Simulation summary

## monoclinic GeSi2N4 (Pm, no. 6), -1.5% uniaxial strain parallel to [100]
PBEsol results
reciprocal of the direction-averaged inverse hole effective mass: 1.150 mₑ
total energy per atom referenced to zero strain: 2.050 meV atom⁻¹
uniaxial tensile stress (negative in compression): -3.789 GPa

## CdPbSTe (R3m), on the lattice of CdHgSTe
PBE results
reciprocal of the direction-averaged inverse hole effective mass: 0.726 mₑ

## orthorhombic LiCH3O3 (Pna2_1, no. 33)
r²SCAN+rVV10 results
remark: doubtful
reciprocal of the direction-averaged inverse hole effective mass: 5.998 mₑ

## WMo3S8 (tungsten molybdenum sulfide), two-dimensional crystal, uniaxially strained by +3% along a shortest lattice vector
r2SCAN results
reciprocal of the direction-averaged inverse hole effective mass: 1.993 mₑ
total energy per atom referenced to zero strain: 9.983 meV atom⁻¹
uniaxial stress (tension positive): 3.610 N/m

## trigonal CdMgSSe (P3m1, no. 156), +1% isotropic strain within the (11-20) plane
PBE results
reciprocal of the direction-averaged inverse hole effective mass: 0.427 mₑ
total energy per atom referenced to zero strain: 1.053 meV atom⁻¹
half-trace of the in-plane stress tensor (compression negative): 0.735 GPa

## monoclinic Cs2ClBr (C2/m, no. 12), biaxially strained by +1.6% in the (001) plane, cell otherwise fixed
PBE results
remark: doubtful
reciprocal of the direction-averaged inverse hole effective mass: 2.610 mₑ

## trigonal HfSiC2 (P3m1, no. 156), -3% isotropic strain within the (0001) plane
PBE results
remark: doubtful
reciprocal of the direction-averaged inverse hole effective mass: 1.545 mₑ
total energy per atom referenced to zero strain: 27.15 meV atom⁻¹

## trigonal Mg4S3Te (P3m1, no. 156)
PBEsol results
reciprocal of the direction-averaged inverse hole effective mass: 0.458 mₑ
shear modulus (VRH average): 15.07 GPa
isotropic Young's modulus in the Voigt–Reuss–Hill (VRH) scheme: 41.10 GPa
C11: 74.84 GPa
C12: 42.46 GPa

## trigonal CdZnSSe (P3m1, no. 156), in the unit cell of HgZnSSe
LDA results
reciprocal of the direction-averaged inverse hole effective mass: 0.252 mₑ

## cubic Ba2TlReO6 (barium thallium rhenium oxide) (Fm-3m, no. 225)
vdW-DF-C09 results
reciprocal of the direction-averaged inverse hole effective mass: 0.339 mₑ

## orthorhombic HfZr2SiO8 (Pmmm, no. 47), under 7.5 GPa
r2SCAN results
reciprocal of the direction-averaged inverse hole effective mass: 2.476 mₑ

## orthorhombic GaB7N8 (Imm2, no. 44)
GFN1-xTB (tight binding) results
reciprocal of the direction-averaged inverse hole effective mass: 1.811 mₑ

## tetragonal Cs2Ge2Cl3Br3 (P4mm, no. 99)
PBEsol results
reciprocal of the direction-averaged inverse hole effective mass: 0.059 mₑ

## tetragonal Hf3ZrSe8 (hafnium zirconium selenide) (I-42m, no. 121)
LDA results
reciprocal of the direction-averaged inverse hole effective mass: 0.255 mₑ

## orthorhombic Ge2SSe (Pmn2_1, no. 31)
rev-vdW-DF2 results
reciprocal of the direction-averaged inverse hole effective mass: 0.314 mₑ
shear modulus (VRH average): 20.08 GPa
isotropic Young's modulus in the Voigt–Reuss–Hill (VRH) scheme: 48.92 GPa
Poisson's ratio (Voigt–Reuss–Hill average): 0.218

## NaLaZr2O6 (Cm)
PBEsol results
reciprocal of the direction-averaged inverse hole effective mass: 1.453 mₑ

## orthorhombic GaAlAs2 (gallium aluminum arsenide) (Pmn2_1, no. 31)
PBEsol results
reciprocal of the direction-averaged inverse hole effective mass: 0.155 mₑ

## CdInAlSe4 (cadmium indium aluminum selenide), two-dimensional crystal, in the unit cell of CdInAlS4
TPSS results
reciprocal of the direction-averaged inverse hole effective mass: 0.460 mₑ

## Ga2SeS (P-6m2), -2.4% biaxial strain in the (0001) plane
r²SCAN+rVV10 results
reciprocal of the direction-averaged inverse hole effective mass: 0.429 mₑ
total energy per atom referenced to zero strain: 12.61 meV atom⁻¹
half-trace of the in-plane stress tensor (compression negative): -3.672 GPa

## rhombohedral GeSi7C8 (R3m, no. 160)
GFN1-xTB (tight binding) results
reciprocal of the direction-averaged inverse hole effective mass: 0.970 mₑ

## trigonal Sc3C2Br (P-3m1, no. 164), in the unit cell of Sc3C2Cl
WC results
remark: doubtful
reciprocal of the direction-averaged inverse hole effective mass: 0.591 mₑ

## orthorhombic YSc2Ga2N5 (yttrium scandium gallium nitride) (Imm2, no. 44)
LDA results
remark: doubtful
reciprocal of the direction-averaged inverse hole effective mass: 0.510 mₑ

## orthorhombic Mg2ZrTiO6 (magnesium zirconium titanium oxide) (Pmm2, no. 25)
PW91 results
remark: doubtful
reciprocal of the direction-averaged inverse hole effective mass: 1.393 mₑ

## tetragonal La3Ge2N3O4 (I-4m2, no. 119)
PBE results
reciprocal of the direction-averaged inverse hole effective mass: 1.105 mₑ

## cubic Mg4SnSiO8 (F-43m, no. 216), biaxially strained by +3% in the (001) plane, cell otherwise fixed
r2SCAN results
remark: doubtful
reciprocal of the direction-averaged inverse hole effective mass: 3.385 mₑ

## AgHgSbS3 (Cc), on the lattice of AgHgAsS3
r2SCAN results
reciprocal of the direction-averaged inverse hole effective mass: 0.664 mₑ

## trigonal TiSi3O8 (P3m1, no. 156), +1.5% isotropic strain within the (10-10) plane
GLLB-SC results
reciprocal of the direction-averaged inverse hole effective mass: 1.839 mₑ

## orthorhombic GeSi2O6 (C222, no. 21)
PBE results
remark: doubtful
reciprocal of the direction-averaged inverse hole effective mass: 3.037 mₑ

## monoclinic Ba2Sb2O5 (P2_1/c, no. 14), +2% isotropic strain within the (001) plane
r2SCAN results
remark: doubtful
reciprocal of the direction-averaged inverse hole effective mass: 1.340 mₑ

## monoclinic SiGe (Cm, no. 8)
LDA results
reciprocal of the direction-averaged inverse hole effective mass: 0.122 mₑ

## orthorhombic In2AlP2As (Imm2, no. 44), -1% uniaxial strain parallel to [010]
GLLB-SC results
reciprocal of the direction-averaged inverse hole effective mass: 0.237 mₑ

## rhombohedral LaAlSe3 (lanthanum aluminum selenide) (R-3c, no. 167)
AM05 results
reciprocal of the direction-averaged inverse hole effective mass: 0.304 mₑ